DFT results

NdLuO3 [Pnma], (100) surface | band alignment (HSE06, as a correction to r²SCAN) (remark: about 0.4 eV less on a face of like energy; 4f levels left out) | conduction-band discontinuity ΔEC with respect to InP (HSE06 hybrid functional) 3.80 eV
calcite-type indium borate, (101̄4) face, atoms: relaxed in HSE06, against: InP | band alignment (HSE06, as a correction to r²SCAN+rVV10) | conduction-band discontinuity ΔEC with respect to InP (HSE06 hybrid functional) 0.44 eV | hole barrier height Φh from InP (HSE06) 2.93 eV | HSE06 min(CBO, VBO) vs. InP 0.44 eV
LuScAl2O6 [P21/m], (121) surface, against: InP | band alignment (HSE06, as a correction to r²SCAN) | conduction-band discontinuity ΔEC with respect to InP (HSE06 hybrid functional) 2.89 eV | hole barrier height Φh from InP (HSE06) 2.55 eV | limiting energy barrier from InP at the lowest-energy facet with the HSE06 hybrid functional 2.55 eV
α-strontium metatantalate, (201) face, against: InP | band alignment (HSE06, as a correction to r²SCAN) | conduction-band discontinuity ΔEC with respect to InP (HSE06 hybrid functional) 1.86 eV | hole barrier height Φh from InP (HSE06) 1.64 eV | limiting energy barrier from InP at the lowest-energy facet with the HSE06 hybrid functional 1.64 eV
KLiMgTe2 [I-4m2], (100) surface, against: InP | band alignment (HSE06, as a correction to r²SCAN+rVV10) | conduction-band discontinuity ΔEC with respect to InP (HSE06 hybrid functional) 1.89 eV | hole barrier height Φh from InP (HSE06) -0.31 eV | HSE06 min(CBO, VBO) vs. InP -0.31 eV
NdInO₃ (neodymium indate) [Pnma], (100) face, against: InP | band alignment (HSE06, as a correction to r²SCAN) (remark: about 0.5 eV more on a face of like energy; 4f levels left out) | conduction-band discontinuity ΔEC with respect to InP (HSE06 hybrid functional) 1.67 eV
Bi6MgO4(PO4)4 [P-1], (-111) surface, against: InP | band alignment (HSE06, as a correction to r²SCAN) (remark: the crystal distorts in a learned potential) | conduction-band discontinuity ΔEC with respect to InP (HSE06 hybrid functional) 1.92 eV | hole barrier height Φh from InP (HSE06) 1.54 eV | limiting energy barrier from InP at the lowest-energy facet with the HSE06 hybrid functional 1.54 eV